Calculated properties

At the GGA-PBEsol level, a 5-atom W cluster on Ir(111) (unreacted with the surface) (remark: the same calculation in r2SCAN+rVV10 missed its lab check) shows an energy of the heaped or upright form less the flat-lying form of 1.22 eV. According to r²SCAN+rVV10, a vacuum-separated ZrO2 (001) slab containing 5 cation layers and constructed from the monoclinic structure (space group P21/c) (pristine surface) (remark: not checked against measurements; the k-mesh can miss a band edge) has an average ionization potential of the two surfaces of 7.33 eV, a χ (mean of both faces) of 3.37 eV and a computed band gap (counting any surface states) of 4.0 eV. According to HSE, V_Ge near the fully strained Si0.75Ge0.25/Si(001) heterointerface (in Si0.75Ge0.25, 2.1 Å from interface 1, bonded to 4 Si atoms) (remark: one site in one model; one charge is only metastable; a nearby site is lower; a lower state of another sort isn't counted; this method missed its lab check) has a +1/0 trap level above the silicon valence band edge of 0.11 eV and an EC − Et (+1/0, Si) of 1.02 eV. At the HSE06 on r²SCAN geometries level, Al-doped Si3Ge (P-4m2, 3.12% of Ge sites substituted, 3.8×10²⁰ cm⁻³) (neutral dopants arranged periodically in an ordered alloy, fixed undoped r2SCAN cell, without spin-orbit interaction) (remark: not checked against measurements) shows a valence-band shift ΔEv relative to the undoped crystal, aligned at the host cores of 0.090 eV, a band-unfolding weight of the VBM state of 95 %, an Al character at the top of the valence band of 1.9 %, a doping-induced conduction band edge shift (aligned at the host cores) of 0.036 eV, a retained spectral weight at the conduction band minimum (CBM) of 98 % and an Al character of the CBM of 0.5 %. At the PBEsol on rescaled r²SCAN geometries level, an unsupported 0.5-nm-thick nanosheet with (111) faces, made of titanium disilicide (space group Fddd) (a < b < c setting, 8 atomic planes, Si-terminated top and bottom, as-cut spacing of 0.28 Å to the next Si plane) (remark: not checked against measurements; partly reconstructed from the ideal cut) shows an energy ΔE above the bulk crystal at T = 0 K with diamond-phase Si as the reservoir for atoms in excess of stoichiometry of 0.662 eV atom⁻¹ and a surface energy per nominal area at 0 K (excess atoms referenced to diamond-cubic Si) of 1.90 J/m². At the HSE level, Ge_N in β-silicon nitride (defect charge +2, S = 1/2, N position (3 × Si, d_avg = 1.73 Å), ~C1 point symmetry) (remark: this charge is never the stable one) shows a total spin population on the Ge atoms of 0.33 electrons, a total spin population on the N atoms of 0.42 electrons and a total spin population on the Si atoms of 0.24 electrons. According to r²SCAN, the bcc Mo(110) / 15 atomic planes of O-terminated monoclinic MoO2(010) / bcc Mo(110) junction (written from the bottom layer up, lattice-matched with 12:3:12 surface cells, strains up to 2.8%, close-packed rows misoriented by 12° at the lower interface and 12° at the upper) (remark: an idealized interface; a layer is distorted or partly rebuilt) has a net Bader charge of the lower Mo normalized to interface area of 5.1 e/nm², a Q_Bader/A of the MoO2 of -10.1 e/nm² and a net charge per unit area of the top Mo from Bader analysis of 5.0 e/nm². According to LC-ωPBE-D3(BJ)/SMD//B3LYP-D4, the wet-etch reaction in which aqueous F⁻ breaks the Si-Si bond of silicon modeled as a Si(OH)3-SiH2OH cluster (3 extra explicit H2O, [etchant] = 1 M, associative pathway) (remark: this method missed its lab check) has a reactant-complex free energy at 25 °C, referenced to the free reactants of 14.0 kJ/mol, a ΔG_TS1 relative to the sum of the isolated reactants (Si–F bond making, T = 25 °C) of 42.6 kJ/mol, a free-energy difference at 25 °C (first intermediate, an adduct, minus separated reactants) of 30.7 kJ/mol, a Gibbs free energy ΔG at 25 °C of the second transition state, in which the Si–Si bond breaks, referenced to infinitely separated reactants of 81.5 kJ/mol, a ΔG of the second intermediate vs. separated reactants (bond broken, new group bound to the center, 25 °C) of 56.9 kJ/mol and a Gibbs free energy change at 25 °C from the isolated reactants to the third transition state (transfer of hydrogen) of 57.5 kJ/mol.